When C10H7Sb3 (No. 2) is calculated with HSE06+D3, the calculated electronic band gap is 1.48 eV. We ran r2SCAN-L on Ca3In2O6 (I4/mmm) and found that its calculated electronic band gap is 1.33 eV. When TlInSn2Bi2 (No. 7) is calculated with HSE06, the calculated electronic band gap is 0.00 eV. We ran r2SCAN on CeNiAlGa3 (No. 63) and found that its calculated electronic band gap is 0.00 eV. We ran PBE0 on EuHCl (No. 129) (under uniaxial strain of +1% in the [110] direction, other dimensions fixed) and found that its calculated electronic band gap is 2.74 eV. We ran PBEsol on Cu4SiGeTe6 (No. 8) (-0.8% equibiaxial strain in (100)) and found that its calculated electronic band gap is 0.00 eV. We ran HLE16 on Bi4Sb2Se9 (No. 8) and found that its calculated electronic band gap is 0.87 eV. When CaInF6 (Fm-3m) is calculated with WC, the calculated electronic band gap is 0.00 eV.